Computed values

Ca2Al3GaB4O14 (space group R3) | WC | calculated bandgap energy 4.66 eV
Cd5Hg3Se6Te2 (space group P1), neutral Se vacancy (site 3 of 6), 32-atom cell | HSEsol | calculated width of the largest electronic gap close to EF 1.134 eV | calculated ε(lowest unoccupied) − ε(highest occupied) 1.134 eV